crystal; symmetry; case; functional; remark; result
bare W(110) versus amorphous Si3N4 with 4.3 NH2 and 4.3 NH per nm²; -; "initial uptake of tetrakis(dimethylamido)molybdenum after the inhibitor acetylacetone (enol) (100 Pa; a full layer wherever it stays), precursor at 10 Pa"; transition-state theory on r²SCAN+rVV10 (no better than guessing on published processes); "this method missed its lab check on sticking probabilities; first steps on ideal surfaces, not a film's selectivity; one patch of a glass that a learned potential made; the reference surface relaxed to a lower form; the slab has a lower form; this approach missed its lab check on selectivity"; "log10 of the uptake rate on W(110) over that on Si3N4 (150 °C) -16.4; log10 of the uptake rate on W(110) over that on Si3N4 (250 °C) -13.9; log10 of the uptake rate on W(110) over that on Si3N4 (350 °C) -12.2"
amorphous phase of In-Ga-Zn-O with 5:1:6 cation stoichiometry; -; "O atom (neighbours In at 2.05 Å (which has 3 O), In at 2.08 Å (5 O), In at 2.22 Å (6 O); 3.63 Å from the defect) at an O vacancy (charge +1; the missing O was bonded to 2 In and 2 Zn; nearest metals In at 2.0 Å, Zn at 2.1 Å, In at 2.2 Å, Zn at 2.6 Å and Ga at 3.6 Å)"; DFT (r2SCAN); "not checked against measurements; a learned potential made the glass; this form is never the stable one in HSE06"; "isotropic ¹⁷O hyperfine coupling -32.9 MHz; principal ¹⁷O hyperfine value (smallest in size) -20.4 MHz; principal ¹⁷O hyperfine value (middle in size) -20.8 MHz; principal ¹⁷O hyperfine value (largest in size) -57.3 MHz"
TiN(100) (clean surface); -; "bis(cyclopentadienyl)dihydridomolybdenum adsorbed on a full inhibitor layer of acetylacetone (enol) (bound by Hacac → C5H7O2* + ½ H2; 3.4 per nm²), 1.78 nm² of surface per supercell"; r²SCAN+rVV10; -; "shortest distance from the molecule's H to an inhibitor's H 2.24 Å; height of the precursor's Mo above the undisturbed layer's top heavy atom 3.6 Å; net Bader charge of the adsorbed molecule 0.00 e"
amorphous TiO2 with 4.1 OH/nm²; -; "reaction [C6H5N]H* + Hf(NMe2)4 → [C6H5N]Hf(NMe2)3* + HNMe2 (Hf(NMe2)4 = tetrakis(dimethylamido)hafnium) at a full inhibitor layer of aniline (bound by aniline + OH* → C6H6N* + H2O; 2.7 per nm²), less one molecule per cell,, 1.46 nm² of surface per supercell"; r²SCAN+rVV10; one patch of a glass that a learned potential made; "reacting H-N distance at the transition state (shorter of two) 1.26 Å; reacting H-N distance at the transition state (longer of two) 1.34 Å; reacting Hf-N distance at the transition state (shorter of two) 2.14 Å; reacting Hf-N distance at the transition state (longer of two) 3.82 Å"
amorphous phase of In-Ga-Zn-O with 2:1:3 cation stoichiometry; -; "O atom (neighbours Ga at 1.79 Å (which has 4 O), In at 2.13 Å (5 O), In at 2.17 Å (4 O); 2.68 Å from the defect) at an O vacancy (charge 0; the missing O was bonded to 1 In, 2 Ga and 1 Zn; nearest metals Ga at 1.5 Å, In at 1.9 Å, Zn at 2.0 Å, Ga at 2.4 Å and In at 3.2 Å)"; HSE06 ΔSCF on r²SCAN geometries; "not checked against measurements; a learned potential made the glass"; core-level O 1s binding-energy shift (relative to its element's mean in the defect-free film) -0.35 eV
missing N atom near the interface of a SiO2 film on GaN(1-100); -; 1.8 Å into the GaN from interface 2, site bonded to 4 Ga; hybrid DFT (HSE06); "one site in one model; one charge is only metastable; the defect moves or rebonds away from this site; this method missed its lab check; includes rebonding"; "vertical level above valence band of GaN (charge 0 to +1) 1.96 eV; relaxation energy after the vertical transition (charge 0 to +1) 2.20 eV; mass-weighted displacement ΔQ between the charge states (+1/0) 13.5 amu^½ Å"
gas-phase dissociative electron attachment e⁻ + HfCl4(OMe2) → HfCl3(OMe2) + Cl⁻; -; -; r²SCAN-D4//ωB97X-D3(BJ); not checked against measurements; thermochemical threshold energy at 0 K 1.54 eV
pristine Cu(111); -; "reaction Hf(NEtMe)4 → Hf(NEtMe)3* + NEtMe* (Hf(NEtMe)4 = tetrakis(ethylmethylamido)hafnium) at a full inhibitor layer of 3-hexyne (bound by hexyne → C6H9* + ½ H2; 2.7 per nm²), 1.48 nm² periodic slab, gas held at 10 Pa"; transition-state theory on rev-vdW-DF2//r²SCAN+rVV10; "not checked against measurements; an unconfirmed saddle; with estimated vibrations"; log10 of the rate constant of the reaction from the adsorbed state in s⁻¹ (250 °C) -16.0
amorphous In-Ga oxide (In:Ga = 3:1); -; "O atom (bonded to 4 In; 2.78 Å from the defect) at interstitial H (charge -1; as H on metal; nearest metals In at 1.8 Å, In at 2.1 Å, In at 3.1 Å, In at 3.5 Å and In at 3.7 Å)"; LAK on r²SCAN geometries; "such values missed their lab check; a learned potential made the glass; usually not the lowest form at this charge"; quadrupole coupling C_Q of ¹⁷O 1.83 MHz
alpha-quartz silicon dioxide; #154; Au_i, total magnetization (μB): 1 for q = 0, 0 for q = -1, metastable minimum for q = 0; hybrid DFT (HSE06); one charge is never the lowest (negative U); "transition level above valence band (0/-1) 3.20 eV; transition level below conduction band (0/-1) 4.62 eV"
Ru(0001)-(2×2) with 0.25 ML of O in hcp sites; -; "C atom (in CO; bonded to O, and to Ru of the surface) of reacted COS (split into CO (on Ru) and S (on Ru)), coverage 0.99 × 10¹⁴ cm⁻²"; r²SCAN ΔSCF on r²SCAN+rVV10 geometries; "its lab check passed, but had no case like this; other products may be lower"; core-level C 1s binding energy (from the Fermi level, calibrated to one measured line) 285.58 eV
atomic Br adsorbed on Si(100)-(2×1), with one Cl on each dimer atom; -; coverage 0.85 per nm²; HSE06-D3//r²SCAN+rVV10; "not checked against measurements; a bond of the surface opens"; "adsorption energy (negative if bound) -1.02 eV; adsorption energy (against half a free Br2 molecule) 0.13 eV"